First-principles data

P-for-Si substitution at a Si dangling bond whose Si is back-bonded to two C and one N, near the nitrided SiO2/4H-SiC(11-20) interface, interface 2, depth 0.7 Å on the 4H-SiC side
functional: HSE06
remark: one site in one model
total spin magnetic moment (q = -1): 1 Bohr magnetons
P–N bond length, the shortest bond of the P atom, in charge state -1: 1.763 Å
q_IAO(P), charge state -1: 0.43 e
Hirshfeld spin population of the most spin-polarized atom, P, charge state -1: 0.39 Bohr magnetons

V_Si defect in the near-interface region of SiO2-on-Si0.75Ge0.25(110) with Si0.75Ge0.25 pseudomorphically strained to Si, in the Si0.75Ge0.25, 0.8 Å away from interface 2, site bonded to 1 oxygen and 3 silicon atoms
functional: HSE06
remark: one site in one model
total spin magnetic moment (q = -2): 0.00 Bohr magnetons
smallest O-Si spacing across the vacancy for defect charge -2: 1.70 Å

O_i point defect near the interface of a-Al2O3 on a-InGa3Zn2O8, in amorphous Al2O3, 3.6 Å away from interface 1, relaxed coordination 1 × Al + 1 × O in charge state +1 and 4 × Al in charge state -2
functional: HSE06
remark: one site in one model
total spin magnetic moment (q = -2): 0.00 Bohr magnetons
O–Al bond length, the shortest bond of the O atom, in charge state -2: 1.773 Å
q_IAO(O), charge state -2: -0.87 e

Ge on Ga's site with added H near the interface of Al2O3 on cation-terminated In0.5Ga0.5As(001), 3.6 Å from interface 1 into the In0.5Ga0.5As, whose upper (001) face is cation-terminated and abuts Al2O3
functional: HSE06
remark: one site in one model
total spin magnetic moment (q = 0): 0.00 Bohr magnetons

interstitial O near the interface of amorphous HfO2 on amorphous In3GaZn2O8, 1.0 Å into the amorphous HfO2 from interface 1, bonded to 2 Hf + 1 O + 1 Zn at charge +2, bonded to 1 Hf + 1 In + 1 Zn at charge -2
functional: HSE06
remark: one site in one model
total spin magnetic moment (q = 0): 0.00 Bohr magnetons
nearest-neighbour distance of the O atom (O–O), q = 0: 1.448 Å
q_IAO(O), charge state 0: -0.55 e

V_O + N near the interface of a-HfO2 on a-SiO2, at a depth of 0.3 Å in amorphous HfO2 from interface 1
functional: HSE06
remark: one site in one model
total spin magnetic moment (q = +3): 0.00 Bohr magnetons
N–O bond length, the shortest bond of the N atom, in charge state +3: 1.211 Å
q_IAO(N), charge state +3: -0.08 e

interstitial hydrogen near the HfSiO4/Si(001) heterointerface, 0.2 Å into a-HfSiO4 from interface 2, where HfSiO4 meets the lower (001) face of Si, +1 charge: 1 O neighbour(s), -1 charge: 1 Si neighbour(s)
functional: HSE06
remark: one site in one model
total spin magnetic moment (q = -1): 0.00 Bohr magnetons
H–Si bond length, the shortest bond of the H atom, in charge state -1: 1.480 Å
q_IAO(H), charge state -1: -0.13 e

interstitial H near the interface of SiO2 on Si(001) (model 2), 1.3 Å into the Si from interface 1, bonded to 2 Si at charge +1, bonded to 1 Si at charge -1
functional: HSE06
remark: one site in one model
total spin magnetic moment (q = -1): 0.00 Bohr magnetons
H–Si bond length, the shortest bond of the H atom, in charge state -1: 1.499 Å
q_IAO(H), charge state -1: -0.14 e

Cu_i point defect near the interface of a-Al2O3 on a-InGaZn4O7, 1.8 Å from interface 1 in a-Al2O3, bonded to 4 O for q = +3 and to 4 O for q = +1
functional: HSE06
remark: one site in one model
total spin magnetic moment (q = +3): 0.00 Bohr magnetons
Cu–O bond length, the shortest bond of the Cu atom, in charge state +3: 1.766 Å
q_IAO(Cu), charge state +3: 1.38 e

an O dangling bond (backed by two Hf) with F in place of the O near the interface of amorphous HfO2 on monolayer MoS2, 1.4 Å into the amorphous HfO2 from interface 2
functional: HSE06+D3(BJ)
remark: one site in one model
total spin magnetic moment (q = 0): 0.00 Bohr magnetons
F–Hf bond length, the shortest bond of the F atom, in charge state 0: 2.058 Å
q_IAO(F), charge state 0: -0.53 e